optB88-vdW//rev-vdW-DF2 run on adsorbed HCOOH on Mo(321) (remark: the same calculation in rev-vdW-DF2 missed its lab check on binding energies) finished: harmonic ΔG_ads at 200 °C, 10 Pa = -0.49 eV, harmonic ΔG_ads at 300 °C, 10 Pa = -0.22 eV, harmonic ΔG_ads at 400 °C, 10 Pa = 0.03 eV
rev-vdW-DF2 run on BH2N(C(CH3)(NCH3))(CH3) adsorbed on the Ru(10-11) surface (remark: this method missed its lab check on binding energies) finished: harmonic ΔG_ads at 200 °C, 10 Pa = -2.26 eV, harmonic ΔG_ads at 300 °C, 10 Pa = -1.93 eV, harmonic ΔG_ads at 400 °C, 10 Pa = -1.60 eV
optB88-vdW//rev-vdW-DF2 run on HCHO adsorbed on Si-terminated tetragonal MoSi2(112) (remark: the same calculation in rev-vdW-DF2 missed its lab check on binding energies) finished: harmonic ΔG_ads at 200 °C, 10 Pa = -0.49 eV, harmonic ΔG_ads at 300 °C, 10 Pa = -0.23 eV, harmonic ΔG_ads at 400 °C, 10 Pa = 0.03 eV